Relaxed structures from a DFT study of B on Si's site at the Frank partial of vacancy type in Si (Fd-3m)

They can include metastable forms and reference structures, such as a clean host or a free molecule. Learned potentials proposed many of the starting structures, and made any amorphous part.

The defect in the dipole's cell (BSi615, charge -1), relaxed in r2SCAN:
616
Lattice="21.269 -20.057 -2.2998 19.0102 20.057 1.6686 0 0 15.3992" pbc="T T T"
Si 31.858 -7.04 -0.556
Si 34.038 -6.042 -0.589
Si 34.045 -3.647 -0.614
Si 29.582 -3.122 -0.611
Si 36.282 -2.788 -0.623
Si 22.999 -13.378 -0.361
Si 23.03 -11.025 -0.365
Si 29.714 -10.584 -0.448
Si 25.258 -10.147 -0.394
Si 25.289 -7.786 -0.393
Si 20.736 -7.292 -0.356
Si 27.474 -6.767 -0.429
Si 20.73 -4.985 -0.35
Si 27.494 -4.384 -0.407
Si 22.928 -4.202 -0.357
Si 18.596 -1.135 -0.362
Si 18.441 -17.277 -0.34
Si 20.714 -16.522 -0.348
Si 20.744 -14.171 -0.341
Si 16.182 -13.326 -0.304
Si 16.198 -10.963 -0.295
Si 18.48 -10.34 -0.329
Si 18.497 -8.021 -0.336
Si 14.018 -6.884 -0.294
Si 14.036 -4.549 -0.33
Si 16.342 -4.169 -0.343
Si 22.754 -1.923 -0.275
Si 11.758 -9.724 -0.196
Si 11.729 -7.334 -0.165
Si 24.861 -1.096 -0.202
Si 7.361 -6.059 -0.086
Si 7.394 -3.639 -0.044
Si 9.663 -2.888 -0.048
Si 2.822 -0.381 0.041
Si 24.809 1.167 -0.025
Si 27.095 1.379 0.048
Si 7.315 0.441 0.129
Si 9.551 -0.347 0.241
Si 30.72 0.362 1.084
Si 32.957 -0.424 1.192
Si 30.725 -3.869 1.323
Si 32.91 -2.86 1.308
Si 13.178 -1.366 1.276
Si 39.705 -0.38 1.302
Si 37.458 0.395 1.278
Si 30.717 -6.303 1.371
Si 15.455 -1.137 1.434
Si 30.612 2.894 1.369
Si 32.881 3.648 1.364
Si 32.918 6.066 1.406
Si 26.372 -13.247 1.536
Si 26.399 -10.87 1.525
Si 28.578 -9.865 1.484
Si 28.612 -7.474 1.479
Si 24.123 -7.124 1.54
Si 26.293 -3.818 1.545
Si 15.437 1.128 1.529
Si 28.549 7.336 1.486
Si 28.522 9.726 1.517
Si 21.865 -17.286 1.575
Si 24.123 -16.485 1.568
Si 17.319 -14.125 1.612
Si 24.145 -14.121 1.56
Si 19.597 -13.42 1.588
Si 19.625 -11.081 1.59
Si 21.878 -10.308 1.564
Si 15.103 -10.103 1.638
Si 21.899 -7.975 1.564
Si 15.105 -7.757 1.625
Si 17.394 -7.242 1.592
Si 17.419 -4.944 1.582
Si 24.121 -4.797 1.557
Si 19.637 -4.221 1.578
Si 12.966 -3.655 1.593
Si 19.608 -1.916 1.571
Si 21.745 -1.138 1.646
Si 17.546 1.947 1.607
Si 26.259 6.895 1.61
Si 21.804 10.347 1.648
Si 24.084 10.973 1.615
Si 24.096 13.335 1.623
Si 12.829 -10.663 1.71
Si 21.781 1.162 1.713
Si 23.955 4.086 1.696
Si 17.366 4.226 1.681
Si 12.778 4.424 1.739
Si 26.239 4.566 1.653
Si 19.568 4.997 1.676
Si 19.553 7.304 1.678
Si 14.996 7.808 1.714
Si 21.793 8.028 1.657
Si 15.025 10.168 1.714
Si 17.255 11.04 1.685
Si 17.282 13.393 1.681
Si 19.539 14.183 1.661
Si 19.566 16.534 1.667
Si 21.84 17.29 1.659
Si 8.415 -7.006 1.822
Si 10.658 -6.375 1.785
Si 10.663 -3.954 1.834
Si 26.027 -1.534 1.757
Si 12.804 6.803 1.753
Si 10.566 10.61 1.767
Si 3.979 -3.555 1.909
Si 6.25 -2.804 1.898
Si 3.998 2.803 1.943
Si 10.695 3.151 1.932
Si 6.233 3.666 1.935
Si 6.243 6.062 1.909
Si 8.421 7.066 1.877
Si 6.199 -0.389 2.028
Si 27.646 0.161 2.048
Si 3.961 0.408 1.978
Si 23.964 1.807 2.031
Si 10.569 0.683 2.224
Si 29.684 -0.637 2.958
Si 12.609 -0.116 3.144
Si 34.08 0.403 3.141
Si 34.045 -3.646 3.236
Si 29.577 -3.111 3.238
Si 36.282 -2.788 3.227
Si 36.318 -0.393 3.19
Si 31.858 -7.04 3.294
Si 34.038 -6.042 3.261
Si 34.029 2.817 3.271
Si 36.3 3.567 3.26
Si 29.589 3.929 3.338
Si 31.853 7.002 3.346
Si 29.714 -10.584 3.402
Si 27.477 -6.775 3.415
Si 27.501 -4.397 3.43
Si 16.451 -1.901 3.38
Si 29.608 6.358 3.384
Si 18.441 -17.277 3.51
Si 20.714 -16.522 3.502
Si 20.744 -14.171 3.508
Si 22.999 -13.378 3.488
Si 16.184 -13.323 3.545
Si 23.03 -11.025 3.484
Si 18.483 -10.334 3.52
Si 25.258 -10.148 3.455
Si 18.504 -8.013 3.513
Si 25.289 -7.788 3.455
Si 20.744 -7.277 3.492
Si 20.746 -4.965 3.498
Si 14.035 -4.55 3.52
Si 16.339 -4.17 3.506
Si 22.947 -4.17 3.49
Si 18.591 -1.136 3.485
Si 18.552 1.163 3.534
Si 14.229 1.584 3.45
Si 25.177 7.764 3.543
Si 25.174 10.108 3.531
Si 27.446 10.662 3.459
Si 16.201 -10.96 3.554
Si 14.017 -6.885 3.555
Si 22.798 -1.884 3.564
Si 24.831 -0.859 3.65
Si 20.697 1.92 3.6
Si 27.28 3.635 3.569
Si 13.978 3.869 3.639
Si 20.666 4.228 3.594
Si 16.169 4.818 3.615
Si 22.886 4.945 3.588
Si 16.163 7.146 3.631
Si 22.891 7.243 3.576
Si 18.39 7.99 3.606
Si 18.406 10.323 3.605
Si 13.884 10.889 3.645
Si 20.661 11.091 3.579
Si 13.908 13.267 3.633
Si 20.685 13.431 3.581
Si 16.137 14.137 3.609
Si 22.962 14.137 3.557
Si 16.157 16.501 3.602
Si 18.416 17.299 3.595
Si 11.757 -9.725 3.652
Si 11.728 -7.335 3.684
B 24.828 1.124 3.733
Si 11.669 7.499 3.691
Si 11.703 9.89 3.686
Si 7.361 -6.059 3.764
Si 7.394 -3.639 3.806
Si 9.663 -2.888 3.801
Si 26.812 1.378 3.843
Si 9.562 6.331 3.8
Si 2.823 -0.381 3.892
Si 0.575 0.393 3.867
Si 7.369 2.879 3.863
Si 9.55 3.898 3.851
Si 7.315 0.441 3.979
Si 9.551 -0.347 4.091
Si 30.724 0.37 4.931
Si 32.961 -0.421 5.04
Si 13.178 -1.367 5.127
Si 37.458 0.395 5.128
Si 30.717 -6.301 5.218
Si 30.722 -3.866 5.168
Si 32.908 -2.857 5.156
Si 39.705 -0.38 5.152
Si 30.614 2.897 5.221
Si 32.883 3.65 5.213
Si 28.577 -9.864 5.333
Si 28.611 -7.472 5.327
Si 15.456 -1.138 5.284
Si 32.919 6.068 5.254
Si 28.549 7.336 5.332
Si 21.865 -17.286 5.424
Si 24.123 -16.485 5.418
Si 24.145 -14.121 5.41
Si 19.597 -13.42 5.437
Si 26.372 -13.247 5.386
Si 19.625 -11.081 5.439
Si 26.399 -10.869 5.374
Si 21.878 -10.308 5.413
Si 21.898 -7.975 5.412
Si 17.396 -7.241 5.441
Si 24.122 -7.125 5.387
Si 17.419 -4.943 5.43
Si 24.12 -4.798 5.403
Si 19.636 -4.222 5.425
Si 26.293 -3.823 5.365
Si 12.966 -3.656 5.443
Si 19.606 -1.918 5.418
Si 15.439 1.128 5.381
Si 23.959 1.81 5.391
Si 28.521 9.726 5.364
Si 17.319 -14.125 5.462
Si 15.108 -10.098 5.487
Si 15.107 -7.753 5.474
Si 26.027 -1.539 5.534
Si 21.743 -1.142 5.473
Si 21.766 1.158 5.514
Si 17.549 1.946 5.455
Si 23.952 4.102 5.489
Si 17.366 4.225 5.529
Si 26.24 4.559 5.489
Si 19.568 4.997 5.518
Si 26.261 6.89 5.462
Si 19.553 7.304 5.526
Si 21.793 8.027 5.504
Si 21.804 10.347 5.499
Si 17.255 11.04 5.535
Si 24.084 10.973 5.464
Si 24.096 13.335 5.473
Si 17.282 13.393 5.531
Si 19.539 14.183 5.511
Si 19.567 16.534 5.517
Si 21.84 17.29 5.51
Si 12.835 -10.654 5.559
Si 10.658 -6.375 5.634
Si 12.779 4.424 5.589
Si 12.804 6.803 5.603
Si 14.996 7.807 5.564
Si 15.025 10.168 5.564
Si 10.566 10.61 5.617
Si 8.415 -7.007 5.672
Si 10.663 -3.955 5.684
Si 6.25 -2.804 5.748
Si 8.421 7.066 5.727
Si 3.98 -3.555 5.759
Si 27.635 0.168 5.818
Si 3.962 0.408 5.829
Si 3.998 2.803 5.793
Si 10.696 3.151 5.783
Si 6.233 3.666 5.785
Si 6.243 6.062 5.759
Si 6.199 -0.389 5.879
Si 10.57 0.683 6.074
Si 29.671 -0.642 6.776
Si 36.318 -0.393 7.041
Si 12.609 -0.116 6.995
Si 34.081 0.404 6.989
Si 31.857 -7.039 7.141
Si 34.037 -6.041 7.11
Si 34.045 -3.646 7.084
Si 29.574 -3.112 7.083
Si 36.281 -2.788 7.076
Si 34.029 2.818 7.12
Si 36.3 3.568 7.109
Si 16.454 -1.899 7.229
Si 29.613 3.963 7.185
Si 29.622 6.382 7.233
Si 31.865 7.014 7.196
Si 22.999 -13.378 7.338
Si 23.03 -11.025 7.333
Si 29.714 -10.584 7.252
Si 25.257 -10.147 7.304
Si 25.289 -7.786 7.303
Si 20.736 -7.293 7.342
Si 27.473 -6.767 7.26
Si 20.729 -4.986 7.347
Si 27.492 -4.384 7.268
Si 22.927 -4.203 7.338
Si 18.596 -1.135 7.333
Si 14.23 1.584 7.301
Si 27.446 10.66 7.307
Si 18.441 -17.277 7.359
Si 20.714 -16.522 7.352
Si 20.744 -14.171 7.357
Si 16.184 -13.324 7.395
Si 16.199 -10.962 7.404
Si 18.481 -10.34 7.37
Si 18.497 -8.021 7.363
Si 14.018 -6.883 7.405
Si 14.037 -4.548 7.37
Si 16.342 -4.168 7.355
Si 22.749 -1.924 7.405
Si 18.579 1.165 7.373
Si 20.729 1.93 7.428
Si 27.309 3.662 7.415
Si 20.66 4.233 7.441
Si 22.886 4.917 7.413
Si 22.897 7.223 7.414
Si 25.178 7.761 7.391
Si 25.173 10.106 7.381
Si 20.661 11.091 7.429
Si 20.685 13.431 7.432
Si 22.962 14.137 7.407
Si 18.416 17.298 7.445
Si 11.759 -9.722 7.502
Si 11.73 -7.333 7.534
Si 24.856 -1.099 7.478
Si 24.811 1.171 7.488
Si 13.979 3.869 7.489
Si 16.17 4.818 7.464
Si 16.164 7.145 7.481
Si 11.669 7.499 7.541
Si 18.391 7.99 7.455
Si 11.703 9.89 7.536
Si 18.406 10.323 7.455
Si 13.884 10.889 7.495
Si 13.909 13.267 7.483
Si 16.138 14.136 7.46
Si 16.157 16.5 7.452
Si 7.361 -6.06 7.614
Si 7.394 -3.639 7.656
Si 9.664 -2.888 7.651
Si 2.822 -0.382 7.741
Si 0.575 0.393 7.717
Si 27.088 1.374 7.721
Si 7.369 2.879 7.713
Si 9.551 3.898 7.701
Si 9.562 6.331 7.651
Si 7.316 0.441 7.83
Si 9.553 -0.346 7.942
Si 30.715 0.364 8.767
Si 32.955 -0.421 8.885
Si 30.723 -3.869 9.012
Si 32.907 -2.858 9.004
Si 13.181 -1.365 8.977
Si 39.705 -0.38 9.002
Si 37.458 0.395 8.977
Si 30.716 -6.302 9.066
Si 15.459 -1.137 9.133
Si 30.614 2.901 9.067
Si 32.883 3.65 9.063
Si 32.92 6.07 9.104
Si 26.372 -13.247 9.236
Si 26.398 -10.868 9.224
Si 28.576 -9.861 9.181
Si 28.608 -7.468 9.173
Si 24.123 -7.127 9.237
Si 26.305 -3.842 9.228
Si 15.45 1.128 9.224
Si 28.553 7.342 9.183
Si 28.522 9.731 9.215
Si 21.864 -17.285 9.274
Si 24.123 -16.485 9.268
Si 17.319 -14.125 9.312
Si 24.144 -14.121 9.259
Si 19.597 -13.421 9.287
Si 19.624 -11.082 9.289
Si 21.878 -10.31 9.263
Si 15.108 -10.098 9.337
Si 21.897 -7.977 9.262
Si 15.107 -7.753 9.325
Si 17.396 -7.241 9.291
Si 17.418 -4.943 9.281
Si 24.119 -4.799 9.253
Si 19.636 -4.224 9.276
Si 12.967 -3.654 9.294
Si 19.607 -1.918 9.269
Si 21.748 -1.147 9.33
Si 17.563 1.945 9.297
Si 26.25 4.558 9.342
Si 26.265 6.892 9.311
Si 21.798 8.016 9.346
Si 21.806 10.338 9.345
Si 24.084 10.971 9.313
Si 24.096 13.334 9.323
Si 12.835 -10.653 9.409
Si 26.053 -1.558 9.411
Si 21.708 1.153 9.382
Si 23.855 1.904 9.445
Si 17.367 4.223 9.378
Si 23.945 4.174 9.359
Si 12.78 4.423 9.44
Si 19.567 4.998 9.369
Si 19.554 7.304 9.375
Si 14.997 7.807 9.414
Si 15.026 10.167 9.414
Si 17.256 11.039 9.386
Si 17.283 13.392 9.381
Si 19.54 14.181 9.362
Si 19.567 16.533 9.368
Si 21.84 17.29 9.36
Si 8.415 -7.005 9.522
Si 10.659 -6.374 9.485
Si 10.664 -3.953 9.534
Si 12.805 6.802 9.454
Si 10.565 10.61 9.466
Si 3.979 -3.556 9.609
Si 6.25 -2.805 9.598
Si 3.998 2.803 9.643
Si 10.696 3.151 9.633
Si 6.233 3.666 9.634
Si 6.243 6.062 9.609
Si 8.42 7.066 9.577
Si 6.199 -0.389 9.728
Si 27.671 0.141 9.712
Si 3.961 0.408 9.678
Si 10.574 0.683 9.926
Si 29.706 -0.661 10.642
Si 12.617 -0.111 10.844
Si 34.076 0.403 10.837
Si 34.044 -3.646 10.933
Si 29.584 -3.125 10.936
Si 36.281 -2.788 10.925
Si 36.315 -0.393 10.889
Si 31.856 -7.039 10.991
Si 34.036 -6.041 10.959
Si 34.029 2.818 10.97
Si 36.3 3.567 10.959
Si 29.617 3.966 11.034
Si 31.866 7.015 11.046
Si 29.712 -10.58 11.101
Si 27.477 -6.777 11.115
Si 27.502 -4.399 11.129
Si 16.454 -1.899 11.08
Si 14.245 1.585 11.149
Si 29.623 6.385 11.084
Si 18.44 -17.277 11.209
Si 20.714 -16.522 11.202
Si 20.743 -14.171 11.208
Si 22.999 -13.379 11.188
Si 16.184 -13.325 11.246
Si 23.029 -11.026 11.184
Si 18.48 -10.34 11.22
Si 25.257 -10.148 11.155
Si 18.497 -8.021 11.213
Si 25.288 -7.788 11.155
Si 20.736 -7.294 11.192
Si 20.728 -4.987 11.198
Si 14.036 -4.548 11.22
Si 16.341 -4.169 11.206
Si 22.927 -4.207 11.19
Si 18.596 -1.136 11.186
Si 18.556 1.165 11.236
Si 25.179 7.762 11.242
Si 25.174 10.107 11.231
Si 27.447 10.662 11.159
Si 16.199 -10.962 11.254
Si 14.018 -6.883 11.255
Si 22.748 -1.928 11.264
Si 24.855 -1.106 11.336
Si 20.7 1.932 11.302
Si 27.313 3.67 11.273
Si 13.982 3.868 11.339
Si 20.657 4.237 11.294
Si 16.172 4.816 11.315
Si 22.876 4.947 11.29
Si 16.165 7.144 11.331
Si 22.892 7.245 11.277
Si 18.394 7.988 11.306
Si 18.408 10.321 11.305
Si 13.884 10.889 11.344
Si 20.665 11.081 11.279
Si 13.908 13.267 11.332
Si 20.687 13.425 11.281
Si 16.137 14.136 11.309
Si 22.962 14.136 11.256
Si 16.157 16.501 11.301
Si 18.416 17.299 11.294
Si 11.759 -9.722 11.353
Si 11.729 -7.333 11.384
Si 24.827 1.159 11.432
Si 11.669 7.5 11.39
Si 11.703 9.891 11.385
Si 7.361 -6.06 11.464
Si 7.395 -3.639 11.506
Si 9.664 -2.888 11.501
Si 9.561 6.332 11.501
Si 2.822 -0.382 11.591
Si 0.575 0.393 11.567
Si 27.106 1.381 11.587
Si 7.369 2.879 11.562
Si 9.55 3.899 11.551
Si 7.316 0.441 11.679
Si 9.552 -0.347 11.791
Si 30.726 0.363 12.627
Si 32.962 -0.423 12.739
Si 13.181 -1.365 12.826
Si 37.455 0.395 12.827
Si 30.717 -6.305 12.919
Si 30.726 -3.873 12.87
Si 32.91 -2.86 12.856
Si 39.704 -0.38 12.852
Si 30.615 2.901 12.918
Si 32.884 3.651 12.913
Si 28.576 -9.862 13.035
Si 28.609 -7.469 13.031
Si 15.458 -1.137 12.985
Si 32.92 6.07 12.955
Si 28.553 7.342 13.034
Si 21.865 -17.286 13.124
Si 24.123 -16.485 13.117
Si 24.144 -14.121 13.11
Si 19.596 -13.421 13.138
Si 26.372 -13.247 13.086
Si 19.624 -11.082 13.14
Si 26.398 -10.869 13.075
Si 21.878 -10.31 13.114
Si 21.897 -7.977 13.113
Si 17.395 -7.242 13.141
Si 24.123 -7.126 13.089
Si 17.418 -4.943 13.131
Si 24.12 -4.799 13.106
Si 19.636 -4.223 13.127
Si 26.306 -3.842 13.081
Si 12.967 -3.654 13.143
Si 19.609 -1.917 13.121
Si 15.45 1.128 13.085
Si 28.522 9.73 13.066
Si 17.319 -14.126 13.162
Si 15.107 -10.099 13.187
Si 15.106 -7.753 13.175
Si 21.751 -1.147 13.19
Si 21.709 1.154 13.242
Si 17.563 1.945 13.167
Si 17.367 4.223 13.232
Si 23.945 4.173 13.221
Si 26.249 4.559 13.2
Si 19.568 4.997 13.225
Si 26.264 6.893 13.162
Si 19.554 7.304 13.228
Si 21.798 8.014 13.216
Si 21.806 10.338 13.203
Si 17.255 11.039 13.234
Si 24.084 10.972 13.164
Si 24.096 13.335 13.173
Si 17.282 13.392 13.23
Si 19.539 14.181 13.209
Si 19.566 16.533 13.216
Si 21.84 17.29 13.209
Si 12.835 -10.654 13.26
Si 10.658 -6.375 13.335
Si 26.055 -1.558 13.27
Si 12.78 4.423 13.288
Si 12.805 6.802 13.302
Si 14.997 7.807 13.263
Si 15.026 10.167 13.263
Si 10.565 10.611 13.316
Si 8.415 -7.006 13.373
Si 10.664 -3.954 13.384
Si 6.25 -2.804 13.448
Si 23.854 1.905 13.375
Si 8.419 7.069 13.426
Si 3.98 -3.555 13.458
Si 3.962 0.408 13.528
Si 3.998 2.804 13.492
Si 10.696 3.15 13.482
Si 6.233 3.666 13.484
Si 6.243 6.063 13.458
Si 6.199 -0.389 13.578
Si 27.671 0.142 13.575
Si 10.569 0.683 13.773
Si 29.707 -0.659 14.497
Si 36.316 -0.393 14.741
Si 12.609 -0.115 14.692
Si 34.077 0.403 14.692
Si 34.028 2.817 14.822
Si 36.299 3.567 14.81
Si 16.454 -1.899 14.93
Si 29.613 3.962 14.886
Si 29.621 6.381 14.935
Si 31.864 7.013 14.897
Si 14.229 1.584 14.998
Si 27.446 10.66 15.01
Si 18.579 1.165 15.099
Si 27.309 3.667 15.13
Si 20.661 4.232 15.147
Si 22.897 7.221 15.141
Si 25.177 7.764 15.093
Si 25.172 10.108 15.08
Si 20.661 11.091 15.129
Si 20.685 13.431 15.13
Si 22.962 14.137 15.106
Si 18.416 17.298 15.144
Si 20.731 1.928 15.18
Si 13.979 3.87 15.188
Si 16.17 4.818 15.165
Si 22.889 4.914 15.171
Si 16.163 7.145 15.18
Si 11.669 7.5 15.24
Si 18.391 7.99 15.157
Si 11.702 9.891 15.234
Si 18.406 10.323 15.155
Si 13.884 10.889 15.194
Si 13.908 13.267 15.182
Si 16.137 14.136 15.158
Si 16.156 16.501 15.15
Si 9.561 6.332 15.349
Si 0.575 0.393 15.416
Si 7.369 2.879 15.412
Si 9.55 3.899 15.4
